According to r²SCAN with HSE06 band edges, Zn on ZnS(110) (remark: this method failed a lab check: a barrier's change between two contacts on one III–V crystal; this method failed a lab check: a barrier's change between two nitrides or other such compounds on Si or Ge) has a Schottky barrier height for electrons of 1.30 eV and a Schottky barrier height for holes of 2.05 eV.

At the r²SCAN+rVV10 level, a C15 YPt2(110)/tetragonal Ba2PbO4(110) junction shows a smallest cross-interface atomic separation of 2.07 Å and an interface dipole of -0.420 eV.

According to r²SCAN+rVV10, Fm-3m PtSn2(110) on F-43m ZnS(110) has a smallest cross-interface atomic separation of 2.59 Å and an interface dipole of -0.584 eV.

At the an estimate of the branch point (r²SCAN) level, B3 BeTe shows a branch-point energy relative to the valence band maximum of 0.88 eV.

At the r²SCAN+rVV10 with HSE06 band edges level, cubic ScF3(110)/cubic MgAl2O4(110) shows a band offset VBM(ScF3) − VBM(MgAl2O4) of -3.06 eV and a band offset CBM(ScF3) − CBM(MgAl2O4) of -1.54 eV.

At the r²SCAN+rVV10 level, a tetragonal ZrO2(100)/cubic Li3Sb(110) junction shows an interface separation energy of 1.31 J/m^2, a smallest cross-interface atomic separation of 1.88 Å and an interface dipole of -1.94 eV.

According to r²SCAN+rVV10, Pm-3m RbAu(110) on I-42d CuInSe2(110) has an interface separation energy of 0.762 J/m^2, a smallest cross-interface atomic separation of 2.79 Å and an interface dipole of -2.34 eV.

According to r²SCAN+rVV10, Pd(111)/Mg-terminated KMgF3(001) (cubic perovskite structure) has a metal–substrate distance of 2.62 Å.